DFT results

According to r²SCAN+rVV10, Tl3CrPu2Se6 (C2/m) has a chromium electric field gradient (Vzz) of 1.09 ×10²¹ V/m², an EFG asymmetry parameter η at the Cr site of 0.77, an absolute value of the nuclear quadrupole coupling constant of chromium of 3.94 MHz and a max. NQR freq. (Cr) of 2.15 MHz.
According to r²SCAN+rVV10, LiUSb2S6 (P21/c) has a lithium electric field gradient (Vzz) of -0.064 ×10²¹ V/m², an EFG asymmetry parameter η at the Li site of 0.69, an absolute value of the nuclear quadrupole coupling constant of lithium of 0.062 MHz, a max. NQR freq. (Li) of 0.034 MHz, an antimony electric field gradient (Vzz) of -14.5 ×10²¹ V/m² and an EFG asymmetry parameter η at the Sb site of 0.17.